Calculated properties

Formula & Symmetry & System & Method & Formation energy [eV] \\
\hline
In$_4$NP$_3$ & Pmm2 & point defect N$_{P}$[0] (site 2 of 2), supercell size: 32 atoms, reference: pure elements & DFT-r2SCAN & 1.4 \\
CdZn2STe2 & I-4m2 & neutral Cd-on-Zn antisite, 30-atom cell, from the pure elements & DFT-PBEsol & 0.1 \\